DFT results

1. GeSi3O8 in P3221, trigonal, point defect Cl_O, crystallographic site 6c, frac. coords. [0.06, 0.85, 0.56]: r2SCAN with HSE06 band edges (0/+1) thermodynamic transition level above the valence band edge 4.28 eV, (0/+1) thermodynamic transition level below the conduction band edge 2.69 eV, (-1/0) thermodynamic transition level above the valence band edge 4.66 eV, (-1/0) thermodynamic transition level below the conduction band edge 2.31 eV
2. AgHg2AlTe4 in I-42m, tetragonal, point defect Al_Hg: DFT-HSE06 (0/+1) thermodynamic transition level above the valence band edge 0.97 eV, (0/+1) thermodynamic transition level below the conduction band edge 0.00 eV
3. BiCuW2O8 in P-1, triclinic, point defect O_i: r2SCAN with HSE06 band edges (remark: further charges may be stable) (-2/-1) thermodynamic transition level above the valence band edge 0.62 eV, (-2/-1) thermodynamic transition level below the conduction band edge 1.73 eV
4. orthorhombic scandium tungstate, point defect Nb_W, on the 8d position, fractional coordinates 0.14, 0.4, 0.38: r2SCAN with HSE06 band edges (remark: further charges may be stable) (-1/+2) thermodynamic transition level above the valence band edge 1.44 eV, (-1/+2) thermodynamic transition level below the conduction band edge 4.31 eV
5. Rb2MoO2F4 in Ama2, orthorhombic, point defect F_i: DFT-HSE06 (0/+1) thermodynamic transition level above the valence band edge 1.06 eV, (0/+1) thermodynamic transition level below the conduction band edge 4.05 eV, (-1/0) thermodynamic transition level above the valence band edge 2.79 eV, (-1/0) thermodynamic transition level below the conduction band edge 2.32 eV
6. wurtzite BeO in P63mc, B on Be's site next to a vacancy of O: DFT-HSE06 (remark: B_Be–v_O can rearrange into a lower defect) (+1/+3) thermodynamic transition level above the valence band edge 3.38 eV, (+1/+3) thermodynamic transition level below the conduction band edge 6.20 eV, (-1/+1) thermodynamic transition level above the valence band edge 6.77 eV, (-1/+1) thermodynamic transition level below the conduction band edge 2.81 eV
7. sinnerite (Cu6As4S9), point defect As_i: r2SCAN with HSE06 band edges (remark: further charges may be stable) (-1/+1) thermodynamic transition level above the valence band edge 0.08 eV, (-1/+1) thermodynamic transition level below the conduction band edge 1.03 eV
8. barium metatantalate (BaTa2O6) in P-31m, trigonal, point defect C_O: r2SCAN with HSE06 band edges (remark: further charges may be stable) (+2/+4) thermodynamic transition level above the valence band edge 1.95 eV, (+2/+4) thermodynamic transition level below the conduction band edge 3.98 eV, (+1/+2) thermodynamic transition level above the valence band edge 2.43 eV, (+1/+2) thermodynamic transition level below the conduction band edge 3.50 eV, (-1/+1) thermodynamic transition level above the valence band edge 3.11 eV, (-1/+1) thermodynamic transition level below the conduction band edge 2.82 eV
9. h-BN in P63/mmc, Be on B's site next to interstitial H: PBE0 (-2/0) thermodynamic transition level above the valence band edge 4.60 eV
10. Bi2W2O9 in Pbcn, orthorhombic, point defect Vac_O, on the 8d position, fractional coordinates 0.25, 0.01, 0.41: DD-RSH-CAM (remark: further charges may be stable) (0/+2) thermodynamic transition level above the valence band edge 3.23 eV, (0/+2) thermodynamic transition level below the conduction band edge 0.95 eV
11. wurtzite-derived Mg2SbN3, point defect Vac_N, Wyckoff position 8b at (0.16, 0.17, 0.39): DD-RSH-CAM (remark: further charges may be stable) (+1/+2) thermodynamic transition level above the valence band edge 0.35 eV, (+1/+2) thermodynamic transition level below the conduction band edge 2.98 eV, (0/+1) thermodynamic transition level above the valence band edge 3.28 eV, (0/+1) thermodynamic transition level below the conduction band edge 0.04 eV
12. BaSbO2Cl in Cmcm, orthorhombic, point defect Cl_O: r2SCAN with HSE06 band edges (0/+1) thermodynamic transition level above the valence band edge 2.99 eV, (0/+1) thermodynamic transition level below the conduction band edge 0.99 eV, (-1/0) thermodynamic transition level above the valence band edge 3.10 eV, (-1/0) thermodynamic transition level below the conduction band edge 0.88 eV
13. Ca2GeSiN4 in I-4, tetragonal, point defect Vac_N: r2SCAN with HSE06 band edges (remark: further charges may be stable) (-1/0) thermodynamic transition level above the valence band edge 3.31 eV, (-1/0) thermodynamic transition level below the conduction band edge 1.70 eV
14. Pr2(HPO3)3·H2O in P21/c, monoclinic, point defect F_O, on the 4e position, fractional coordinates 0.34, 0.12, 0.8: r2SCAN with HSE06 band edges (remark: 4f levels left out) (-1/+1) thermodynamic transition level above the valence band edge 3.98 eV, (-1/+1) thermodynamic transition level below the conduction band edge 3.44 eV
15. DyMoO4Cl in C2/m, monoclinic, point defect O_Cl: DFT-HSE06 (remark: 4f levels left out) (0/+1) thermodynamic transition level above the valence band edge 1.95 eV, (0/+1) thermodynamic transition level below the conduction band edge 1.85 eV, (-1/0) thermodynamic transition level above the valence band edge 1.98 eV, (-1/0) thermodynamic transition level below the conduction band edge 1.82 eV
16. Cd4TeSe3 in R3m, rhombohedral, point defect In_Cd, 3a site at (0, 0, 0): DFT-HSE06 (0/+1) thermodynamic transition level above the valence band edge 0.90 eV, (0/+1) thermodynamic transition level below the conduction band edge 0.01 eV
17. BeCdSi2P4 in I-4, Dy on Cd's site: DFT-HSE06 (remark: 4f levels left out) (0/+1) thermodynamic transition level above the valence band edge 1.83 eV, (0/+1) thermodynamic transition level below the conduction band edge 0.22 eV
18. Zn2WO4 in C2/c, monoclinic, point defect Co_Zn: DFT-HSE06 (-1/0) thermodynamic transition level above the valence band edge 1.56 eV, (-1/0) thermodynamic transition level below the conduction band edge 0.31 eV
19. alpha-Al2O3 in R-3c, B on O's site: r2SCAN with HSE06 band edges (remark: further charges may be stable) (+2/+3) thermodynamic transition level above the valence band edge 3.50 eV, (+2/+3) thermodynamic transition level below the conduction band edge 4.60 eV, (+1/+2) thermodynamic transition level above the valence band edge 4.44 eV, (+1/+2) thermodynamic transition level below the conduction band edge 3.65 eV, (0/+1) thermodynamic transition level above the valence band edge 4.61 eV, (0/+1) thermodynamic transition level below the conduction band edge 3.48 eV
20. GeAsSe in Pnna, Cl on Se's site: DFT-HSE06 (0/+1) thermodynamic transition level above the valence band edge 1.58 eV, (0/+1) thermodynamic transition level below the conduction band edge 0.72 eV, (-1/0) thermodynamic transition level above the valence band edge 1.59 eV, (-1/0) thermodynamic transition level below the conduction band edge 0.71 eV
21. lithium cyanamide (Li2CN2) in I4/mmm, tetragonal, point defect S_N: r2SCAN with HSE06 band edges (0/+1) thermodynamic transition level above the valence band edge 2.79 eV, (0/+1) thermodynamic transition level below the conduction band edge 2.10 eV, (-1/0) thermodynamic transition level above the valence band edge 3.10 eV, (-1/0) thermodynamic transition level below the conduction band edge 1.80 eV
22. NaLi3SiO4 in I41/a, tetragonal, point defect Li_Si: DFT-HSE06 (remark: further charges may be stable) (+1/+2) thermodynamic transition level above the valence band edge 0.77 eV, (+1/+2) thermodynamic transition level below the conduction band edge 5.71 eV, (0/+1) thermodynamic transition level above the valence band edge 1.93 eV, (0/+1) thermodynamic transition level below the conduction band edge 4.55 eV, (-1/0) thermodynamic transition level above the valence band edge 2.18 eV, (-1/0) thermodynamic transition level below the conduction band edge 4.29 eV
23. Hf2N2Se in P63/mmc, hexagonal, point defect Vac_Se: r2SCAN with HSE06 band edges (remark: further charges may be stable) (+1/+2) thermodynamic transition level above the valence band edge 1.08 eV, (+1/+2) thermodynamic transition level below the conduction band edge 0.39 eV, (0/+1) thermodynamic transition level above the valence band edge 1.44 eV, (0/+1) thermodynamic transition level below the conduction band edge 0.03 eV
24. witherite (BaCO3) in Pnma, S on O's site, site 4c at 0.09 0.25 0.6: r2SCAN with HSE06 band edges (remark: further charges may be stable) (0/+1) thermodynamic transition level above the valence band edge 1.25 eV, (0/+1) thermodynamic transition level below the conduction band edge 5.02 eV